Computed values

PBEsol predicts that the (100) surface of V5Mo7 [C2/m] (19.4 Å film) has a surface energy of 3.1 J/m2.